gas-phase reaction WO(OiPr)4 → W(O)H(OiPr)3 + Me2CO
functional: ωB97M(2)//PBE0-D3(BJ)
remark: not checked against measurements
reaction enthalpy at 298 K: 152.9 kJ/mol

SiO2(101) surface (α-cristobalite) bearing 4.9 OH/nm² as single silanols, reaction O-SiH3* + H2O + H2O → O-SiH2(OH)* + H2 + H2O (co-reactant's ligand exchange; following O-H* + SiH3(NiPr2) → O-SiH3* + HNiPr2; the grafted Si is bonded to one O of the surface), 1.63 nm² cell
functional: transition-state theory on RPBE//r2SCAN+rVV10
remark: r2SCAN+rVV10 missed its lab check on barriers; a higher saddle may lie on the way
log10(k/s⁻¹) from the adsorbed state at 100 °C: -6.2
log10(k/s⁻¹) from the adsorbed state at 200 °C: -2.5
log10(k/s⁻¹) from the adsorbed state at 300 °C: -0.2
log10(k/s⁻¹) from the adsorbed state at 400 °C: 1.4

cubic BAs (space group F-43m), interstitial Ta atom, charge +1, no free-carrier scattering, 1e20 defects/cm³
functional: HSE06 (partly with r2SCAN force constants) + T-matrix and Boltzmann transport
remark: the same calculation in r2SCAN missed its lab check on dopants that give free carriers; from a small supercell, whose images affect the defect strongly
lattice thermal conductivity at 300 K with a boundary scattering length of 20 nm: 13.3 W/mK
lattice thermal conductivity at 300 K with a boundary scattering length of 100 nm: 23.5 W/mK
lattice thermal conductivity at 300 K with a boundary scattering length of 1000 nm: 32.5 W/mK

low-density non-crystalline InGaZnO4 (mass density 5.53 g/cm³), O atom (bonded to 2 In and 1 Ga; 2.69 Å from the defect) at an O vacancy holding one H (charge +1; as H on metal; the missing O was bonded to 1 In, 1 Ga and 2 Zn; nearest metals Ga at 1.9 Å, Zn at 2.0 Å, In at 2.3 Å, Zn at 2.6 Å and Ga at 3.5 Å)
functional: r2SCAN meta-GGA
remark: not checked against measurements; a learned potential made the glass; without the cell's charged background, about 0.2 eV higher per unit of positive charge; with the core hole its sign may differ
O 1s XPS binding energy shift (initial-state approximation) referenced to the mean of all O sites in the defect-free film: 0.21 eV
change in the atom's initial-state O 1s binding energy on introducing the defect: 0.03 eV

reaction Rh(CH2CHCH2)(CO)2(g) + 17/4 O2(g) → Rh(s) + 3 CO2(g) + 2 CO(g) + 5/2 H2O(g)
functional: r2SCAN+rVV10//rev-vdW-DF2
remark: this method missed its lab check, putting depositions too far uphill
reaction energy (electronic): -16.61 eV
ΔG at 200 °C with each gas at 1 bar: -17.87 eV
ΔG at 300 °C with each gas at 1 bar: -18.14 eV
ΔG at 400 °C with each gas at 1 bar: -18.40 eV

2H-MoSe2, substitutional Hf impurity at the Mo site, in the growth that favours it most, with chemical potentials relative to the elements of -2.36 eV for Hf and 0 eV for Mo
functional: r2SCAN+rVV10 with HSE06 band edges
remark: a lower state may be missing; the defect may not keep this charge in a larger cell; not checked against measurements
defect formation energy of the +1 charge state for EF at the valence band edge: 1.99 eV

the gas-phase ion-pair formation e⁻ + SbH2Br → SbH2⁺ + Br⁻ + e⁻
functional: CCSD(T)//ωB97X-D3(BJ)
remark: not checked against measurements
thermochemical threshold at 0 K: 7.97 eV

amorphous In-Ga-Zn oxide (In:Ga:Zn = 2:2:1), O atom (bonded to 3 Ga; 3.47 Å from the defect) at interstitial H (charge -1; as a hydroxyl; nearest metals Ga at 2.7 Å, In at 2.7 Å, In at 2.8 Å, In at 2.9 Å and In at 3.1 Å)
functional: HSE06 on r2SCAN geometries
remark: such values missed their lab check; a learned potential made the glass; metals trap two of the electrons, and in HSE06 such forms are almost never as stable as charge +1
NQCC C_Q for ¹⁷O: 3.78 MHz

bare W(110), reaction [S]* + MoO2Cl2 → Cl* + [S]MoO2Cl* at a full inhibitor layer of butanethiol (bound by BuSH → C4H9* + S* + ½ H2; 2.7 per nm²), 1.48 nm² cell, gas at 10 Pa
functional: transition-state theory on optB88-vdW//r2SCAN+rVV10
remark: not checked against measurements; from a constrained structure, not a true saddle; the adsorbed precursor is ionized, so this holds only at about one per cell; the top may be a constrained point on the way into the layer; with estimated vibrations
base-10 logarithm of the unimolecular rate constant from the adsorbed state in s⁻¹ at 400 °C: 9.1

cubic Ge (space group Fd-3m), in hydrostatic tension
functional: r2SCAN meta-GGA
dilatation (V − V0)/V0 at mean linear strain εm = 0.8%: 2.4 %
dilatation (V − V0)/V0 at mean linear strain εm = 2%: 6.1 %
dilatation (V − V0)/V0 at mean linear strain εm = 4%: 12.5 %
dilatation (V − V0)/V0 at mean linear strain εm = 6%: 19.1 %
dilatation (V − V0)/V0 at mean linear strain εm = 8%: 26.0 %
dilatation (V − V0)/V0 at mean linear strain εm = 10%: 33.1 %

CH3NCH2(ads) on the mixed Ni–Si termination of NiSi(010) (unit cell edges b < a < c)
functional: optB88-vdW//rev-vdW-DF2
remark: the same calculation in rev-vdW-DF2 missed its lab check
adsorption energy, with more negative values meaning stronger binding: -2.42 eV
formation energy E_f with respect to gaseous CH4, NH3 and H2: 0.63 eV

O_i near the a-SiO2/a-InGaZnO4 interface, 2.9 Å into the amorphous InGaZnO4 from interface 2, bonded to 2 O + 1 Zn at charge +2, bonded to 1 In + 1 Si + 2 Zn at charge -2
functional: HSE06 hybrid DFT
remark: one site in one model; the glass itself may hold the carrier; includes a wider rearrangement of the stack; not converged with the cell's size; an unsure charge correction; its depth differs with its charge; this method missed its lab check; includes rebonding
1D configuration coordinate offset ΔQ, charge states 0/-2: 24.4 amu^½ Å

reaction Ti(CH2)(CH3)Cp2* → Ti(CH3)Cp2* + CH2* on Al-terminated Al3Ti(110)
functional: rev-vdW-DF2
remark: this method missed its lab check; no saddle was found on the path
top of the proposed energy profile, referenced to the adsorbed reactant: 0.63 eV

amorphous SiBCN containing 8 atomic percent hydrogen (modeled as Si28B24N54C8H10), one triplet O2 molecule, at one cell's lowest site, centred 3 Å from the nearest atom of the undisturbed glass, closest contact O to H 2.94 Å
functional: r2SCAN+rVV10
remark: not checked against measurements; the glass is a bond-switching model; bonds of the glass change; the search can miss sites where the gas takes an electron or reacts; counted from a lower form of the glass
dissolution energy (referenced to the free gas, negative if favorable): -0.37 eV
change in zero-point energy on dissolution: 0.02 eV

hexagonal Os (space group P63/mmc), lithium on an osmium site at an I2-type (0001) stacking fault
functional: r2SCAN meta-GGA
remark: not checked against measurements; the reference site may not be converged
ΔE_seg (site adjacent to the fault plane, nearest position, negative = segregation favored): -0.426 eV

Mo (space group Im-3m), Pb on Mo's site at the top of the slip by 1/2[11-1] on (112)
functional: PBEsol on r2SCAN geometries
remark: not checked against measurements
ΔE_seg (site adjacent to the fault plane, nearest position, negative = segregation favored): -1.108 eV